{"formula": "GeSnC", "sg": "#22", "xc": "BEEF-vdW", "remark": "doubtful: it includes the strain energy of another functional's geometry", "energy relative to the I41md order [meV/atom]": 12.12}
{"formula": "IrAlO4", "sg": "Pmmn", "xc": "LAK", "remark": "doubtful: it includes the strain energy of another functional's geometry", "energy relative to the I41md order [meV/atom]": 4.269}
{"formula": "WSiO₄", "sg": "#25", "case": "Pmm2 order with 40% unlike pairs", "xc": "vdW-DF", "remark": "doubtful: it includes the strain energy of another functional's geometry", "energy relative to the I41md order [meV/atom]": -33.80}